Computed values

titanium(III) oxyfluoride (TiOF) (space group P4_12_12, tetragonal) / LDA / magnetization M 0.21 μB per atom
SnZn3 intermetallic (space group Pm-3m, cubic), at the lattice parameters of SnNi3 / OFR2 / density of states N(E) averaged over approximately EF ± 0.2 eV 0.224 states/eV per atom / mean Fermi velocity ⟨vF⟩ 17.36 10⁵ m/s
tantalum tin oxide (Ta2SnO6) (space group C2/m, monoclinic) / DD-RSH-CAM / theoretical band-gap energy 3.68 eV
La2Zr2S7 (space group Fd-3m) / SevenNet-l3i5 (machine-learned potential) / polycrystalline longitudinal sound velocity 5.180 km s⁻¹ / polycrystalline shear wave velocity 2.513 km s⁻¹ / θD^el 286.8 K
C12H10S2 (space group P2_1/c, monoclinic) / r2SCAN+D3(BJ) / mean atomic volume 11.0 Å³/atom
rhombohedral perovskite potassium niobate, +2.25% [11-20]/[1-100] shear strain / PBEsol / strain energy 1.459 meV per atom / τ_shear 1.629 GPa
calcium yttrium iron oxide (Ca2YFe3O8) (space group P4/mmm, tetragonal) / r2SCAN / density ρ 4.521 g/cc / average nearest-neighbour interatomic distance 2.034 Å / lattice constant a 3.798 Å / unit cell dimension c 11.83 Å / avg. NN distance at the Ca site (12 neighbors) 2.813 Å
magnesium indium nitride (Mg2InN) (space group R-3m, rhombohedral) / BEEF-vdW / bulk modulus 59 GPa
Ta5Co intermetallic (space group P4/mmm, tetragonal) / r2SCAN / mean atomic volume 16.7 Å³/atom
LaCu2Ga2 intermetallic (space group P4/nmm, tetragonal) / HSEsol / mean atomic volume 18.0 Å³/atom
Ti6NiPt intermetallic (space group Pm-3, cubic) / PET-OMat-S (machine-learned potential) / polycrystalline longitudinal sound velocity 5.384 km s⁻¹ / polycrystalline shear wave velocity 2.682 km s⁻¹ / θD^el 358.8 K
Nb5Cr (space group Cmmm) / HSE06 / theoretical band-gap energy 0.00 eV
Sr3Zn4Si2 (space group C2/m), +2.25% biaxial strain in the (001) plane / r2SCAN / density of states N(E) averaged over approximately EF ± 0.2 eV 0.432 states/eV per atom / strain energy 7.308 meV per atom / average in-plane normal stress (+ tensile, − compressive) 2.248 GPa
ordered CrTa0.5Nb0.5C2 (space group Imma, orthorhombic), Imma ordering, 62% unlike pairs / PBEsol (remark: not the ground state) / density of states N(E) averaged over approximately EF ± 0.4 eV 0.626 states/eV per atom / spin polarisation near the Fermi level 35.23 % / shear modulus (VRH average) 179.1 GPa / modulus of elasticity (Hill average) 440.6 GPa / highest phonon frequency at q = 0 for the cell used in the calculation 821.8 cm^-1 / largest local spin magnetic moment μ_spin 1.687 μ_B
zinc indium sulfide (Zn5In2S8) (space group I-4m2, tetragonal) / r2SCAN / harmonic average of the effective mass of holes over crystal directions 0.580 m₀
orthorhombic tin selenide (space group Pnma, orthorhombic) / HSEsol / theoretical min. direct gap 1.040 eV [measured: smallest direct gap 1.3 eV (bulk)]